We ran r2SCAN on titanium trialuminide (I4/mmm, No. 139) and found that its resistivity at 300 K (a) is 11 μΩ cm and its resistivity at 300 K (c) is 28 μΩ cm. In the lab, TiAl3 (phase not stated) shows a resistivity of 16.5 μΩ cm (fused sample).

We ran r2SCAN on the molybdenum cobalt phosphide MoCoP₂ (P6₃/mmc, No. 194) and found that its resistivity at 300 K (a) is 30 μΩ cm and its resistivity at 300 K (c) is 22 μΩ cm.

When kagome Fe₃Sn₂ is calculated with PBEsol, the resistivity at 300 K (a) is 55 μΩ cm and the resistivity at 300 K (c) is 46 μΩ cm.

When Mo3B (Cmcm) is calculated with r2SCAN, the resistivity at 300 K (a) is 59 μΩ cm, the resistivity at 300 K (b) is 52 μΩ cm and the resistivity at 300 K (c) is 37 μΩ cm.

We ran PBEsol + spin-orbit coupling on the lanthanum platinum boride LaPt₂B (P6₂22, No. 180) and found that its resistivity at 300 K (a) is 77 μΩ cm and its resistivity at 300 K (c) is 42 μΩ cm.

We ran r2SCAN on intermetallic Sc₂MgIr₄Ga (P4/mmm, No. 123) and found that its resistivity at 300 K (a) is 6.1 μΩ cm and its resistivity at 300 K (c) is 6.1 μΩ cm.

We ran r2SCAN on Sr2PdAuAs2 (P-6m2) and found that its resistivity at 300 K (a) is 13 μΩ cm and its resistivity at 300 K (c) is 4600 μΩ cm.

When intermetallic Hf₂Pd (I4/mmm, No. 139) is calculated with r2SCAN, the resistivity at 300 K (a) is 16 μΩ cm and the resistivity at 300 K (c) is 19 μΩ cm.

We ran r2SCAN on HfGe2 (Cmcm) and found that its resistivity at 300 K (a) is 20 μΩ cm, its resistivity at 300 K (b) is 65 μΩ cm and its resistivity at 300 K (c) is 19 μΩ cm. In the lab, it shows a resistivity of 58.7 μΩ cm.

When C11b molybdenum digermanide is calculated with r2SCAN, the resistivity at 300 K (a) is 33 μΩ cm and the resistivity at 300 K (c) is 20 μΩ cm. In the lab, MoGe2 (phase not stated) shows a resistivity of 153 μΩ cm.

We ran PBEsol + spin-orbit coupling on the tantalum copper germanide Ta₄CuGe (I422, No. 97) and found that its resistivity at 300 K (a) is 56 μΩ cm and its resistivity at 300 K (c) is 28 μΩ cm.

We ran r2SCAN on RhPd4Zn5 (P4/mmm) and found that its resistivity at 300 K (a) is 6.0 μΩ cm and its resistivity at 300 K (c) is 7.6 μΩ cm.

When intermetallic SmRhSn (P6̄2m, No. 189) is calculated with r2SCAN, the resistivity at 300 K (a) is 100 μΩ cm and the resistivity at 300 K (c) is 48 μΩ cm.

When ScFe4Al8 (I4/mmm) is calculated with PBEsol, the resistivity at 300 K (a) is 18 μΩ cm and the resistivity at 300 K (c) is 33 μΩ cm.

When dihafnium selenide (P6₃/mmc, No. 194) is calculated with r2SCAN, the resistivity at 300 K (a) is 50 μΩ cm and the resistivity at 300 K (c) is 130 μΩ cm.

We ran r2SCAN on VWMo (I4mm) and found that its resistivity at 300 K (a) is 3.9 μΩ cm and its resistivity at 300 K (c) is 4.3 μΩ cm.